Simulation summary

PBEsol run on cobalt(II) telluride (CoTe) (#194) finished: average DOS within approximately ±0.4 eV of the Fermi level = 0.848 states/eV per atom
N12 run on AlWNb (#74) finished: average DOS within approximately ±0.4 eV of the Fermi level = 0.673 states/eV per atom